Computed values

Calculations on magnesia with SevenNet-0 (machine-learned potential) (remark: doubtful: it includes the strain energy of another functional's geometry) yield a formation energy of -2.7 eV per atom. When it is measured, the formation enthalpy is -601.7 kJ/mol (298.15 K, coarse-grained).